Computed values

Q: What does WC give for the (001) surface of alpha-cristobalite SiO2 in P41212 (7.1 Å film)?
A: The conduction band minimum below the vacuum level is 3.95 eV.
In experiments on SiO2 (phase not stated), the electron affinity is 0.9 eV.